Calculated properties

Q: What does DFT (r2SCAN) give for TiVPt14 (space group Imm2)?
A: The ρ_calc is 19.34 g/cm³, the average nearest-neighbor distance is 2.744 Å, the lattice constant a is 5.507 Å, the b lattice parameter is 9.233 Å, the c lattice constant is 9.559 Å and the mean Ti-site bond distance (CN = 12) is 2.777 Å.

Q: What does DFT (r2SCAN) give for La2FeNiO6 (space group R-3)?
A: The ρ_calc is 7.103 g/cm³, the average nearest-neighbor distance is 2.014 Å, the lattice constant a is 5.484 Å, the c lattice constant is 13.15 Å and the mean Fe-site bond distance (CN = 6) is 1.898 Å.

Q: What does DFT (r2SCAN) give for Ba2CaNAs (space group P4/mmm)?
A: The ρ_calc is 4.700 g/cm³, the average nearest-neighbor distance is 2.778 Å and the c lattice constant is 4.813 Å.

Q: What does DFT (PBEsol) give for LaPtCuIn2 (space group P4/nmm)?
A: The ρ_calc is 9.607 g/cm³, the average nearest-neighbor distance is 2.769 Å, the lattice constant a is 4.438 Å, the c lattice constant is 11.01 Å and the mean Cu-site bond distance (CN = 4) is 2.568 Å.

Q: What does DFT (PBEsol) give for Co3Mn2Ru2Ni (space group P-4m2)?
A: The ρ_calc is 10.20 g/cm³, the average nearest-neighbor distance is 2.492 Å, the lattice constant a is 3.525 Å, the c lattice constant is 7.179 Å and the mean Ru-site bond distance (CN = 12) is 2.508 Å.

Q: What does DFT (r2SCAN) give for Pb2ZnSnTe4 (space group P2/m)?
A: The ρ_calc is 7.375 g/cm³, the average nearest-neighbor distance is 3.067 Å, the lattice constant a is 7.665 Å, the b lattice parameter is 4.439 Å, the c lattice constant is 7.768 Å and the cell angle beta (conventional cell) is 109.2 degrees.

Task: estimate the DFT (r2SCAN) result for Mo4Ru3Co (space group I4/mmm).
Answer: ρ_calc 10.93 g/cm³, average nearest-neighbor distance 2.689 Å, lattice constant a 3.864 Å, c lattice constant 15.18 Å and mean Mo-site bond distance (CN = 14) 2.868 Å

Q: What does DFT (r2SCAN) give for TiRuCo2Si5 (space group P3m1)?
A: The ρ_calc is 5.434 g/cm³, the average nearest-neighbor distance is 2.310 Å, the lattice constant a is 3.901 Å, the c lattice constant is 9.442 Å and the mean Co-site bond distance (CN = 8) is 2.353 Å.

Q: What does DFT (r2SCAN) give for Rb2Sn3Te5 (space group C2/m)?
A: The ρ_calc is 4.852 g/cm³, the average nearest-neighbor distance is 3.075 Å, the lattice constant a is 17.17 Å, the b lattice parameter is 4.564 Å, the c lattice constant is 11.98 Å and the cell angle beta (conventional cell) is 121.9 degrees.

Q: What does DFT (r2SCAN) give for Mg3InHf4Co6 (space group Pm)?
A: The ρ_calc is 9.272 g/cm³, the average nearest-neighbor distance is 2.602 Å, the lattice constant a is 7.344 Å, the b lattice parameter is 4.335 Å, the c lattice constant is 7.511 Å and the cell angle beta (conventional cell) is 109.9 degrees.

Task: estimate the DFT (r2SCAN) result for Ga3AlNAs3 (space group P3m1).
Answer: ρ_calc 4.961 g/cm³, average nearest-neighbor distance 2.264 Å, lattice constant a 3.823 Å, c lattice constant 12.56 Å and mean N-site bond distance (CN = 4) 2.184 Å

Task: estimate the DFT (r2SCAN) result for Ti6CrWFe4 (space group I4/mmm).
Answer: ρ_calc 7.672 g/cm³, average nearest-neighbor distance 2.579 Å, lattice constant a 4.204 Å, c lattice constant 18.28 Å and mean Cr-site bond distance (CN = 14) 2.816 Å

Task: estimate the r2SCAN+rVV10 result for Sn5Se7 (space group P-3m1).
Answer: ρ_calc 6.052 g/cm³, average nearest-neighbor distance 2.795 Å, lattice constant a 4.038 Å, c lattice constant 22.27 Å and Se-site bond distance averaged over the first neighbor shell 2.870 Å

Task: estimate the DFT (r2SCAN) result for Al2PbZrO6 (space group R3) (R3 order with 23% unlike pairs).
Answer: ρ_calc 6.601 g/cm³, average nearest-neighbor distance 1.992 Å, lattice constant a 5.326 Å and c lattice constant 27.55 Å

Task: estimate the DFT (r2SCAN) result for LiTaO3 (space group Fd-3m).
Answer: ρ_calc 5.688 g/cm³, average nearest-neighbor distance 2.097 Å, lattice constant a 10.33 Å and mean Li-site bond distance (CN = 6) 2.586 Å
Experiment gives LiTaO3 (R3c) a density of 7.3 g/cm³.

Task: estimate the HSE06+D3 result for indium selenide iodide (space group P3m1).
Answer: ρ_calc 5.588 g/cm³, average nearest-neighbor distance 2.800 Å, lattice constant a 4.037 Å, c lattice constant 6.752 Å and mean I-site bond distance (CN = 3) 3.083 Å
As measured, InSeI (tetragonal, I41/a) has a density of 4.69 g/cm³ (experimental density, not X-ray).

Task: estimate the hybrid DFT (HSE06) result for Rb2PdH6 (space group Fm-3m) (under biaxial strain of -1% in the (001) plane).
Answer: ρ_calc 3.017 g/cm³, average nearest-neighbor distance 1.941 Å, shortest Pd–X distance (X in the first shell) 1.624 Å, longest Pd bond length in the first coordination shell 1.624 Å and out-of-plane strain normal to (001) 0.788 %

Q: What does r2SCAN+D3(BJ) give for CuSn3Zn2O6 (space group Cmm2)?
A: The ρ_calc is 5.259 g/cm³, the average nearest-neighbor distance is 2.020 Å, the lattice constant a is 5.422 Å, the b lattice parameter is 16.23 Å, the c lattice constant is 4.639 Å and the mean Cu-site bond distance (CN = 4) is 1.940 Å.

Task: estimate the DFT (r2SCAN) result for PdAuSn (space group R3m).
Answer: ρ_calc 11.34 g/cm³, average nearest-neighbor distance 2.705 Å, lattice constant a 3.966 Å, c lattice constant 13.61 Å and mean Au-site bond distance (CN = 3) 2.776 Å

Q: What does DFT (PBEsol) give for TiGe (space group P213)?
A: The ρ_calc is 6.291 g/cm³, the average nearest-neighbor distance is 2.609 Å, the lattice constant a is 5.030 Å and the mean Ti-site bond distance (CN = 13) is 2.878 Å.
Experimentally, TiGe (orthorhombic, Pmm2) has a density of 5.86 g/cm³.

Q: What does DFT (r2SCAN) give for HgBe4S5 (space group I-4)?
A: The ρ_calc is 4.048 g/cm³, the average nearest-neighbor distance is 2.155 Å, the lattice constant a is 7.986 Å, the c lattice constant is 5.106 Å and the mean Be-site bond distance (CN = 4) is 2.132 Å.

Q: What does DFT (r2SCAN) give for V3Ta5 (space group P4/mmm)?
A: The ρ_calc is 13.43 g/cm³, the average nearest-neighbor distance is 2.731 Å, the lattice constant a is 3.187 Å, the c lattice constant is 12.88 Å and the mean Ta-site bond distance (CN = 8) is 2.791 Å.

Task: estimate the hybrid DFT (HSE06) result for CdSr2O3 (space group C2/m).
Answer: ρ_calc 5.959 g/cm³, average nearest-neighbor distance 2.458 Å, lattice constant a 6.143 Å, b lattice parameter 10.65 Å, c lattice constant 6.072 Å and cell angle beta (conventional cell) 109.6 degrees

Task: estimate the DFT (r2SCAN) result for WPt7 (space group I4/mmm).
Answer: ρ_calc 20.93 g/cm³, average nearest-neighbor distance 2.748 Å, lattice constant a 3.956 Å, c lattice constant 15.71 Å and mean W-site bond distance (CN = 12) 2.753 Å

Task: estimate the hybrid DFT (HSE06) result for BeMgO2 (space group I-42d).
Answer: ρ_calc 3.012 g/cm³, average nearest-neighbor distance 1.743 Å, lattice constant a 4.288 Å, c lattice constant 7.834 Å and mean Mg-site bond distance (CN = 4) 1.961 Å

Q: What does DFT (r2SCAN) give for CaSn3 (space group Pm-3m)?
A: The ρ_calc is 6.171 g/cm³, the average nearest-neighbor distance is 3.353 Å, the lattice constant a is 4.742 Å and the mean Sn-site bond distance (CN = 12) is 3.353 Å.
Measurements on CaSn3 (Pm-3m) find a density of 6.01 g/cm³ (273 K) and a = 4.73 Å (L1_2).

Q: What does DFT (PBEsol) give for scandium(III) chloride (space group P63/m)?
A: The ρ_calc is 2.306 g/cm³, the average nearest-neighbor distance is 2.496 Å, the lattice constant a is 8.706 Å, the c lattice constant is 3.320 Å and the mean Sc-site bond distance (CN = 9) is 2.828 Å.
In the lab, ScCl3 (D0_5 type, R-3) shows a density of 2.39 g/cm³.

Q: What does DFT (r2SCAN) give for CGe13Si2 (space group P3m1)?
A: The ρ_calc is 4.977 g/cm³, the average nearest-neighbor distance is 2.353 Å, the lattice constant a is 3.900 Å, the c lattice constant is 25.64 Å and the mean C-site bond distance (CN = 4) is 2.244 Å.

Q: What does DFT (PBEsol) give for IrAsF6 (space group R-3)?
A: The ρ_calc is 5.899 g/cm³, the average nearest-neighbor distance is 2.011 Å, the lattice constant a is 5.135 Å, the c lattice constant is 14.10 Å and the mean As-site bond distance (CN = 6) is 2.057 Å.

Task: estimate the DFT (r2SCAN) result for BaLa2MnS5 (space group I4/mcm) (ferromagnetic (101) planes stacked antiferromagnetically).
Answer: ρ_calc 4.727 g/cm³ and average nearest-neighbor distance 2.636 Å

Task: estimate the DFT (r2SCAN) result for Hg5ZnS4TeSe (space group Pm).
Answer: ρ_calc 7.206 g/cm³, average nearest-neighbor distance 2.537 Å, lattice constant a 6.012 Å, b lattice parameter 4.213 Å, c lattice constant 12.77 Å and cell angle beta (conventional cell) 90.28 degrees

Q: What does DFT (PBEsol) give for Ga3PAs2 (space group C2/c)?
A: The ρ_calc is 6.028 g/cm³, the average nearest-neighbor distance is 2.572 Å, the lattice constant a is 6.473 Å, the b lattice parameter is 11.07 Å, the c lattice constant is 6.356 Å and the cell angle beta (conventional cell) is 109.4 degrees.